| Formula | Space group | Theory | Average of the 12 shortest interatomic distances from the Fe site [Å] |
|---|---|---|---|
| monoclinic Co<sub>3</sub>Fe<sub>2</sub> | C2/m, monoclinic | DFT-PBEsol | 2.479 |